{"compound": "Co2HfGe", "space_group": "Pnma", "method": "DFT-r2SCAN", "maximum magnetic moment on an individual atom [Bohr magnetons]": 1.15, "magnetic polarization J [T]": 0.00, "abs(P(EF)) [%]": 0.00, "magnetic energy difference ΔE = E_other − EFM (lowest-energy other order) [meV per magnetic atom]": -42}
{"compound": "PaV26", "space_group": "Im-3m", "method": "DFT-r2SCAN", "remark": "the magnetic order is undecided", "maximum magnetic moment on an individual atom [Bohr magnetons]": 0.93, "magnetic polarization J [T]": 0.00, "abs(P(EF)) [%]": 0.00, "magnetic energy difference ΔE = E_other − EFM (lowest-energy other order) [meV per magnetic atom]": -9}